At the r²SCAN level, TiPd8Sb2 (space group C2/m, No. 12) shows a mean atoms-in-molecules (AIM) charge on Ti of 1.60 e, a mean atoms-in-molecules (AIM) charge on Pd of -0.34 e and a mean atoms-in-molecules (AIM) charge on Sb of 0.56 e. At the r²SCAN+rVV10 level, Sn6SbAs2Te3 (space group C2/m, No. 12) shows a D(EF) of 0.53 per eV per atom. According to r²SCAN, Cu2(SO4)3 (space group C2/c) has an atomic volume of 12.6 Å^3/atom. At the r²SCAN+rVV10 level, (C6H10N2)Br2 (space group P-1) shows a first-neighbor distance r(H–N) of 1.04 Å, a first-neighbor distance r(C–H) of 1.08 Å, a C–C nearest-neighbor distance of 1.39 Å and a first-neighbor distance r(H–Br) of 2.27 Å. According to r²SCAN+U, Ba2CuZnFe2F14 (space group C2/c) has a density of states effective mass for electrons of 21 m_0, an effective conduction band density of states (300 K) of 2.4e+21 cm⁻³, an E(next same-spin CB) − E(lowest CB) of 0.00 eV, an energy of the opposite-spin conduction band minimum above the CBM of 0.57 eV, a valence-band density-of-states effective mass of 14 m_0 and a NV (300 K) of 1.4e+21 cm⁻³. At the r²SCAN level, Zr6MoIr5 (space group Cmmm) shows a computed E_gap with SO coupling of 0.00 eV. According to r²SCAN, GdTaO4 (gadolinium orthotantalate) (space group P2/c, No. 13) has an electron effective mass along a direction 35° from [001] of 1.4 m_0, a me*[010] of 3.2 m_0 and a conduction-band effective mass 35° off the bc-plane normal of 4.9 m_0. At the r²SCAN level, VPd2 (space group Immm) shows an elastic stiffness constant C11 of 302 GPa, an elastic stiffness constant C12 of 132 GPa, an elastic stiffness constant C13 of 76.9 GPa, an elastic stiffness constant C22 of 255 GPa, an elastic stiffness constant C23 of 170 GPa and an elastic stiffness constant C33 of 296 GPa.